formula & symmetry & system & functional & remark & result \\
\hline
β-trisilicon tetranitride & P63/m & missing N atom neighboring a Ti dopant on a Si site, charge -3, spin 1, on the N site with 3 Si at a mean 1.74 Å, about Cs symmetry, nucleus: N with 3 Si at 1.71 to 1.83 Å, 3.76 Å from the atom with the most spin, mean of 2 alike & HSE06 & the ground state is unsure & isotropic hyperfine parameter A_iso of ¹⁴N 5.42 MHz; dipolar hyperfine coupling T of ¹⁴N (A∥ = A_iso + 2T) 0.34 MHz; CQ(¹⁴N) -2.28 MHz; ηQ 0.16; Voronoi spin population of the atom 0.019 electrons; s-projected spin magnetization within the atom's PAW sphere 0.003 electrons \\
gallium mononitride (GaN) & - & Ni dopant on a Ga site, charge 0, spin 3/2, about C3v symmetry, nucleus: N with 1 Ni at 1.95 Å and 3 Ga at 1.95 Å, 1.95 Å from the atom with the most spin, mean of 4 alike & DD-PBE0 on HSE06 geometries & - & isotropic hyperfine parameter A_iso of ¹⁴N 9.94 MHz; dipolar hyperfine coupling T of ¹⁴N (A∥ = A_iso + 2T) 2.70 MHz; CQ(¹⁴N) 0.17 MHz; Voronoi spin population of the atom 0.220 electrons \\
aluminium nitride (AlN) & - & N self-interstitial neighboring the H interstitial, charge -1, spin 1/2, about Cs symmetry, nucleus: N with 4 Al at 1.82 to 2.00 Å, 2.34 Å from the atom with the most spin & PBEsol on HSE06 geometries & this charge is never the stable one & isotropic hyperfine parameter A_iso of ¹⁴N 25.2 MHz; dipolar hyperfine coupling T of ¹⁴N (A∥ = A_iso + 2T) 6.25 MHz; CQ(¹⁴N) 0.53 MHz; Voronoi spin population of the atom 0.126 electrons \\
disilicon dinitride oxide (Si2N2O) & Cmc21 & missing O atom neighboring a N-on-O antisite defect, charge +2, spin 1/2, about Cs symmetry, nucleus: N with 3 Si at 1.71 to 1.73 Å, 2.67 Å from the atom with the most spin, mean of 2 alike & DD-PBE0 on HSE06 geometries & - & isotropic hyperfine parameter A_iso of ¹⁴N 8.98 MHz; dipolar hyperfine coupling T of ¹⁴N (A∥ = A_iso + 2T) 2.84 MHz; CQ(¹⁴N) -2.01 MHz; Voronoi spin population of the atom 0.048 electrons \\
indium gallium zinc oxide (InGaZnO4) & P2/m & N interstitial, Ga and Zn ordered in rows, charge +2, spin 1/2, about Cs symmetry, nucleus: N with 2 O at 1.33 to 1.36 Å and 1 In at 2.20 Å, part of the defect and with the most spin & r²SCAN on HSE06 geometries & in a test radical the isotropic part was over 25% off the all-electron value & isotropic hyperfine parameter A_iso of ¹⁴N 63.1 MHz; dipolar hyperfine coupling T of ¹⁴N (A∥ = A_iso + 2T) 42.4 MHz \\